Computed values

orthorhombic Sr2ZnBiSb in Cmc21, no. 36 by r2SCAN+rVV10 shifted to the HSE06 gap => theoretical blueshift of the absorption onset from the bandgap 0.19 eV, direct optical absorption onset E_onset at 10 μm⁻¹ 2.02 eV, direct absorption coefficient at 589 nm 13 per μm, theoretical maximum power conversion efficiency of a 0.5 μm thick solar cell from direct absorption 23.4 %
trigonal Pd3As2S8 in P-3m1, no. 164 by r2SCAN+rVV10 shifted to the HSE06 gap => theoretical blueshift of the absorption onset from the bandgap 0.16 eV, direct optical absorption onset E_onset at 10 μm⁻¹ 2.88 eV, direct absorption coefficient at 589 nm 0.00 per μm, theoretical maximum power conversion efficiency of a 0.5 μm thick solar cell from direct absorption 15.6 %
tetragonal CsPbI2Br in I4/mcm, no. 140 by r2SCAN shifted to the HSE06 gap + SOC => theoretical blueshift of the absorption onset from the bandgap 0.17 eV, direct optical absorption onset E_onset at 10 μm⁻¹ 2.19 eV, direct absorption coefficient at 589 nm 8.8 per μm, theoretical maximum power conversion efficiency of a 0.5 μm thick solar cell from direct absorption 25.2 %
monoclinic Tl3Tb2YTe6 in C2/m, no. 12 by r2SCAN+rVV10 shifted to the HSE06 gap (remark: 4f levels left out) => theoretical blueshift of the absorption onset from the bandgap 1.37 eV, direct optical absorption onset E_onset at 10 μm⁻¹ 2.81 eV, direct absorption coefficient at 589 nm 0.10 per μm, theoretical maximum power conversion efficiency of a 0.5 μm thick solar cell from direct absorption 5.4 %
orthorhombic FeGeOS in P212121, no. 19 by r2SCAN shifted to the HSE06 gap => theoretical blueshift of the absorption onset from the bandgap 0.12 eV, direct optical absorption onset E_onset at 10 μm⁻¹ 2.65 eV, direct absorption coefficient at 589 nm 0.00 per μm, theoretical maximum power conversion efficiency of a 0.5 μm thick solar cell from direct absorption 13.9 %
monoclinic CsTeSe3 in P21/c, no. 14 by r2SCAN+rVV10 shifted to the HSE06 gap => theoretical blueshift of the absorption onset from the bandgap 0.40 eV, direct optical absorption onset E_onset at 10 μm⁻¹ 1.87 eV, direct absorption coefficient at 589 nm 13 per μm, theoretical maximum power conversion efficiency of a 0.5 μm thick solar cell from direct absorption 21.2 %
monoclinic Na3Tm2ScTe6 in C2/m, no. 12 by r2SCAN+rVV10 shifted to the HSE06 gap (remark: 4f levels left out) => theoretical blueshift of the absorption onset from the bandgap 0.81 eV, direct optical absorption onset E_onset at 10 μm⁻¹ 2.62 eV, direct absorption coefficient at 589 nm 0.00 per μm, theoretical maximum power conversion efficiency of a 0.5 μm thick solar cell from direct absorption 8.1 %
tetragonal CsAuO in I4/mmm, no. 139 by r2SCAN+rVV10 shifted to the HSE06 gap => theoretical blueshift of the absorption onset from the bandgap 0.88 eV, direct optical absorption onset E_onset at 10 μm⁻¹ 3.92 eV, direct absorption coefficient at 589 nm 0.00 per μm, theoretical maximum power conversion efficiency of a 0.5 μm thick solar cell from direct absorption 1.4 %
hexagonal BiAuO2 in P63/mmc, no. 194 by r2SCAN shifted to the HSE06 gap => theoretical blueshift of the absorption onset from the bandgap 1.35 eV, direct optical absorption onset E_onset at 10 μm⁻¹ 3.27 eV, direct absorption coefficient at 589 nm 0.00 per μm, theoretical maximum power conversion efficiency of a 0.5 μm thick solar cell from direct absorption 3.6 %
rhombohedral Ac2SnAt2 in R-3m, no. 166 by r2SCAN+rVV10 shifted to the HSE06 gap => theoretical blueshift of the absorption onset from the bandgap 0.12 eV, direct optical absorption onset E_onset at 10 μm⁻¹ 0.85 eV, direct absorption coefficient at 589 nm 21 per μm, theoretical maximum power conversion efficiency of a 0.5 μm thick solar cell from direct absorption 21.1 %
monoclinic NaMnAs2O7 in C2, no. 5 by r2SCAN+U shifted to the HSE06 gap => theoretical blueshift of the absorption onset from the bandgap 0.55 eV, direct optical absorption onset E_onset at 10 μm⁻¹ 3.19 eV, direct absorption coefficient at 589 nm 0.00 per μm, theoretical maximum power conversion efficiency of a 0.5 μm thick solar cell from direct absorption 3.4 %
KFeNbSe3 in P21/m by r2SCAN shifted to the HSE06 gap => theoretical blueshift of the absorption onset from the bandgap 0.06 eV, direct optical absorption onset E_onset at 10 μm⁻¹ 0.77 eV, direct absorption coefficient at 589 nm 18 per μm, theoretical maximum power conversion efficiency of a 0.5 μm thick solar cell from direct absorption 21.8 %